{"compound": "gas-phase reaction Si(nBu)F3 → SiF3 + nBu", "method": "a collision-limit estimate on PBE0-D3(BJ)", "remark": "not checked against measurements", "log10 of the upper limit to the high-pressure-limit rate constant (s⁻¹) at 200 °C": -23.5, "log10 of the upper limit to the high-pressure-limit rate constant (s⁻¹) at 300 °C": -15.9, "log10 of the upper limit to the high-pressure-limit rate constant (s⁻¹) at 400 °C": -10.5}
{"compound": "gas-phase reaction AlF3(SMe2) → AlF3 + Me2S", "method": "a collision-limit estimate on ωB97M-V//PBE0-D3(BJ)", "remark": "not checked against measurements", "log10 of the upper limit to the high-pressure-limit rate constant (s⁻¹) at 200 °C": 3.9, "log10 of the upper limit to the high-pressure-limit rate constant (s⁻¹) at 300 °C": 6.3, "log10 of the upper limit to the high-pressure-limit rate constant (s⁻¹) at 400 °C": 7.9}
{"compound": "the gas-phase reaction BCl2(OtBu) → BCl(OtBu) + Cl", "method": "a collision-limit estimate on ωB97M(2)//PBE0-D3(BJ)", "remark": "not checked against measurements", "log10 of the upper limit to the high-pressure-limit rate constant (s⁻¹) at 200 °C": -37.0, "log10 of the upper limit to the high-pressure-limit rate constant (s⁻¹) at 300 °C": -27.5, "log10 of the upper limit to the high-pressure-limit rate constant (s⁻¹) at 400 °C": -20.8}
{"compound": "gas-phase reaction [Pb(NEt2)2]2 → 2 Pb(NEt2)2", "method": "a collision-limit estimate on ωB97M-V//PBE0-D3(BJ)", "remark": "not checked against measurements", "log10 of the upper limit to the high-pressure-limit rate constant (s⁻¹) at 200 °C": 4.5, "log10 of the upper limit to the high-pressure-limit rate constant (s⁻¹) at 300 °C": 7.4, "log10 of the upper limit to the high-pressure-limit rate constant (s⁻¹) at 400 °C": 9.4}
{"compound": "the gas-phase reaction BMe2(iPr) → BMe2 + iPr", "method": "a collision-limit estimate on PBE0-D3(BJ)", "remark": "not checked against measurements", "log10 of the upper limit to the high-pressure-limit rate constant (s⁻¹) at 200 °C": -22.1, "log10 of the upper limit to the high-pressure-limit rate constant (s⁻¹) at 300 °C": -14.8, "log10 of the upper limit to the high-pressure-limit rate constant (s⁻¹) at 400 °C": -9.6}
{"compound": "gas-phase reaction TeMe(iBu) → TeMe + iBu", "method": "a collision-limit estimate on ωB97M(2)//PBE0-D3(BJ)", "remark": "not checked against measurements; spin-orbit coupling is treated only roughly", "log10 of the upper limit to the high-pressure-limit rate constant (s⁻¹) at 200 °C": -5.5, "log10 of the upper limit to the high-pressure-limit rate constant (s⁻¹) at 300 °C": -1.1, "log10 of the upper limit to the high-pressure-limit rate constant (s⁻¹) at 400 °C": 1.9}
{"compound": "gas-phase reaction LuF3 → LuF2 + F", "method": "a collision-limit estimate on ωB97M-V//PBE0-D3(BJ)", "remark": "not checked against measurements", "log10 of the upper limit to the high-pressure-limit rate constant (s⁻¹) at 200 °C": -52.4, "log10 of the upper limit to the high-pressure-limit rate constant (s⁻¹) at 300 °C": -40.3, "log10 of the upper limit to the high-pressure-limit rate constant (s⁻¹) at 400 °C": -31.8}
{"compound": "gas-phase reaction SiMe3 → SiMe2 + Me", "method": "a collision-limit estimate on PBE0-D3(BJ)", "remark": "not checked against measurements", "log10 of the upper limit to the high-pressure-limit rate constant (s⁻¹) at 200 °C": -12.7, "log10 of the upper limit to the high-pressure-limit rate constant (s⁻¹) at 300 °C": -7.3, "log10 of the upper limit to the high-pressure-limit rate constant (s⁻¹) at 400 °C": -3.5}
{"compound": "gas-phase reaction SiMe3(nBu) → SiMe3 + nBu", "method": "a collision-limit estimate on ωB97M-V//PBE0-D3(BJ)", "remark": "not checked against measurements", "log10 of the upper limit to the high-pressure-limit rate constant (s⁻¹) at 200 °C": -21.7, "log10 of the upper limit to the high-pressure-limit rate constant (s⁻¹) at 300 °C": -14.4, "log10 of the upper limit to the high-pressure-limit rate constant (s⁻¹) at 400 °C": -9.2}
{"compound": "gas-phase reaction Mg(acac)2(PMe3) → Mg(acac)2 + PMe3", "system": "acac: acetylacetonato", "method": "a collision-limit estimate on r²SCAN-D4//PBE0-D3(BJ)", "remark": "not checked against measurements", "log10 of the upper limit to the high-pressure-limit rate constant (s⁻¹) at 200 °C": 12.9}
{"compound": "the gas-phase reaction AlMe2Cl(OH2) → AlMe2Cl + H2O", "method": "a collision-limit estimate on CCSD(T)//PBE0-D3(BJ)", "remark": "not checked against measurements", "log10 of the upper limit to the high-pressure-limit rate constant (s⁻¹) at 200 °C": 8.2, "log10 of the upper limit to the high-pressure-limit rate constant (s⁻¹) at 300 °C": 9.7, "log10 of the upper limit to the high-pressure-limit rate constant (s⁻¹) at 400 °C": 10.6}
{"compound": "gas-phase reaction Ti(OMe)3(OiPr) → Ti(OMe)3 + OiPr", "method": "a collision-limit estimate on r²SCAN-D4//PBE0-D3(BJ)", "remark": "not checked against measurements", "log10 of the upper limit to the high-pressure-limit rate constant (s⁻¹) at 200 °C": -23.5, "log10 of the upper limit to the high-pressure-limit rate constant (s⁻¹) at 300 °C": -15.7, "log10 of the upper limit to the high-pressure-limit rate constant (s⁻¹) at 400 °C": -10.2}
{"compound": "gas-phase reaction [Zn(CF3)2]2 → 2 Zn(CF3)2", "method": "a collision-limit estimate on CCSD(T)//PBE0-D3(BJ)", "remark": "not checked against measurements; the dimer is a loose pair", "log10 of the upper limit to the high-pressure-limit rate constant (s⁻¹) at 200 °C": 11.6, "log10 of the upper limit to the high-pressure-limit rate constant (s⁻¹) at 300 °C": 12.8}
{"compound": "gas-phase reaction WF5(NMe2) → WF5 + NMe2", "method": "a collision-limit estimate on ωB97M-V//PBE0-D3(BJ)", "remark": "not checked against measurements; unsure, as CCSD(T) disagrees", "log10 of the upper limit to the high-pressure-limit rate constant (s⁻¹) at 200 °C": -11.0, "log10 of the upper limit to the high-pressure-limit rate constant (s⁻¹) at 300 °C": -5.6, "log10 of the upper limit to the high-pressure-limit rate constant (s⁻¹) at 400 °C": -1.8}
{"compound": "gas-phase reaction [Y(SH)3]2 → 2 Y(SH)3", "method": "a collision-limit estimate on ωB97M-V//PBE0-D3(BJ)", "remark": "not checked against measurements", "log10 of the upper limit to the high-pressure-limit rate constant (s⁻¹) at 200 °C": -9.7, "log10 of the upper limit to the high-pressure-limit rate constant (s⁻¹) at 300 °C": -4.5, "log10 of the upper limit to the high-pressure-limit rate constant (s⁻¹) at 400 °C": -0.9}
{"compound": "gas-phase reaction [RhCl(cod)]2 → 2 RhCl(cod)", "system": "cod: 1,5-cyclooctadiene", "method": "a collision-limit estimate on PBE0-D3(BJ)", "remark": "not checked against measurements", "log10 of the upper limit to the high-pressure-limit rate constant (s⁻¹) at 200 °C": -4.2, "log10 of the upper limit to the high-pressure-limit rate constant (s⁻¹) at 300 °C": 0.1, "log10 of the upper limit to the high-pressure-limit rate constant (s⁻¹) at 400 °C": 3.2}